| formula | system | functional | remark | result |
|---|---|---|---|---|
| interstitial H near the SiO2/Si0.75Ge0.25(110) interface, with the Si0.75Ge0.25 strained to Si | 2.2 Å into the Si0.75Ge0.25 from interface 1, bonded to 2 Si at charge +1, bonded to 1 Si at charge -1 | HSE06 | one site in one model | total spin magnetization in charge state 0 1 μ_B; shortest bond length of the H atom, to Si, charge state 0 1.526 Å; intrinsic atomic orbital (IAO) partial charge of H in charge state 0 -0.10 e; largest Hirshfeld atomic magnetic moment, on Si, in charge state 0 0.47 μ_B |
| V_O+F near the interface of the HfO2/SiO2/Si(001) stack | 0.1 Å into the amorphous SiO2 from interface 1, the upper (001) face of Si against SiO2 | HSE06 | one site in one model | total spin magnetization in charge state 0 1 μ_B; shortest bond length of the F atom, to Si, charge state 0 1.620 Å; intrinsic atomic orbital (IAO) partial charge of F in charge state 0 -0.54 e; largest Hirshfeld atomic magnetic moment, on Si, in charge state 0 0.47 μ_B |
| Si dangling bond (two C, one N back bonds) with the Si exchanged for As, near the nitrided SiO2–4H-SiC(11-20) interface | 0.7 Å into the 4H-SiC from interface 2 | HSE06 | one site in one model | total spin magnetization in charge state -2 0.00 μ_B; shortest bond length of the As atom, to N, charge state -2 1.990 Å; intrinsic atomic orbital (IAO) partial charge of As in charge state -2 0.17 e |